CCSD(T)//ωB97X-D3(BJ) predicts that the removal of one hydrogen atom from an isolated OsH3 molecule to leave OsH2 (remark: not checked against measurements) has a bond dissociation energy (BDE) at 0 K of 2.99 eV.
DD-r2SCAN predicts that C on O's site next to a vacancy of O in HfO2 [Pca21] (in its lowest form at each charge) (remark: not checked against measurements) has a lowest eigenvalue of the elastic dipole tensor in charge state 0 (positive for lattice expansion) of -4.8 eV, an intermediate eigenvalue of the elastic dipole tensor in charge state 0 (positive for lattice expansion) of 10.0 eV and a largest eigenvalue of the defect force-dipole tensor at charge 0 (positive when the defect expands the lattice) of 15.9 eV.
r2SCAN ΔSCF gives an In atom (neighbours O at 2.11, 2.16, 2.16, 2.33 and 2.37 Å; H at 1.81 Å; nearest metal Zn at 3.00 Å; 1.81 Å from the defect) at interstitial H (charge -1; as H on metal; nearest metals In at 1.8 Å, In at 2.0 Å, In at 3.0 Å, Ga at 3.0 Å and Zn at 3.2 Å) in amorphous indium gallium zinc oxide with an atomic ratio of In:Ga:Zn = 2:1:2 (remark: not checked against measurements; a learned potential made the glass; usually not the lowest form at this charge; without the cell's charged background, about 0.2 eV higher per unit of positive charge) an In 3d chemical shift in binding energy, referenced to the average of all In sites in the defect-free film of -0.16 eV.
PBEsol on HSE06 geometries gives a Si-site vacancy (VSi) in hafnon (HfSiO4) (charge -1, spin 1/2, about C1 symmetry, nucleus: Hf with 8 O at 1.95 to 2.36 Å, 4.26 Å from the atom with the most spin) a spin-up minus spin-down electron count in the atom's Voronoi cell of 0.004 electrons.
r2SCAN+rVV10 predicts that a 4-layer stack of WS2 in AbA BcB CaC AcA stacking (sites lettered from the bottom, anions in capitals) (remark: not checked against measurements) has a calculated VBM–CBM gap of 1.28 eV.
r2SCAN+rVV10//rev-vdW-DF2 predicts that F adatom overlayer on Co/Si-terminated CoSi2(110) (1.21 nm² cell) (remark: not checked against measurements) has a ΔEf per adsorbate at 0.8 nm^-2 vs. F2(g), mean of -4.12 eV and a ΔEf per adsorbate at 2.5 nm^-2 vs. F2(g), mean of -4.18 eV.
RPBE//r2SCAN+rVV10 gives the removal of one surface atom as SiF2(g) on (2×1)-reconstructed Si(100) with one H on every dimer atom after H→F exchange of 1.7 per nm² (1.18 nm² cell) (remark: not checked against measurements; an upper bound) a minimum removal energy over the sites sampled, any ligands coming from the surface of 4.50 eV.
rev-vdW-DF2 gives ZrCl4 adsorbed on the clean C54 TiSi2(001) surface (coverage 0.64 per nm², intact) (remark: not checked against measurements; partly dissociated, with a bond stretched by over 18%; the thin slab distorts; the surface is metastable, as it has a lower form) an adsorption energy, defined as E(adsorbate/surface) − E(surface) − E(free adsorbate) of -3.83 eV.